Computed values

HfTi2Sb (hafnium titanium antimonide) (Cmcm, No. 63), (001) facet, thickness t = 5.9 Å by MS-PBEl -> WF 3.77 eV